r²SCAN+rVV10 gives a surface Al atom (bonded to 3 N, and to C of the adsorbate; 0.1 Å above the adsorbate-free surface's top heavy atom) beside intact adsorbed AlEt3 on bare (10-10) face of AlN (θ = 1.08 nm⁻²) (remark: partly dissociated, with a bond stretched by over 18%; at best metastable, as a reacted form is lower) a shortest Al-N bond distance of 1.87 Å, a max. Al-N bond distance of 1.90 Å and a distance from surface Al to the bonded C atom of the adsorbate of 2.08 Å.